{"compound": "Sr2MnO2F2", "space_group": "I4/mmm, No. 139", "method": "HSE06 hybrid DFT", "remark": "not the ground state; doubtful: the run may have ended in a false, metastable or unconverged electronic or spin state", "theoretical band gap [eV]": 1.39}
{"compound": "Y3O4Br", "space_group": "P4/mmm, No. 123", "method": "LDA (VWN)", "theoretical band gap [eV]": 1.50}